Simulation summary

Calculations on interstitial Nb inside the layer in free-standing monolayer 2H-WS2 with HSE06 (remark: the same atoms are lower as another defect; not checked against measurements) yield a binding energy of the free neutral atom to the sheet (positive if bound) of 0.97 eV.